Calculated properties

r²SCAN predicts that Sn-119 Moessbauer spectrometry of monoclinic Y2SnGe (P2_1/m) has an isomer shift against CaSnO3 or SnO2 (Sn) of 1.88 mm/s, a quadrupole splitting (Sn) of 1.42 mm/s, a field gradient Vzz (Sn) of -16.8 ×10²¹ V/m² and a field gradient's asymmetry (Sn) of 0.34.
r²SCAN predicts that monoclinic Zn3V2O8 (C2/c) has an electron density of states mass of 4.1 m_e, an effective density of conduction states at 300 K of 2.1e+20 per cm³, a distance to the next conduction band of 0.03 eV, a hole mass of 4.6 m_e, a hole density of states mass of 4.8 m_e and an effective density of valence states at 300 K of 2.6e+20 per cm³.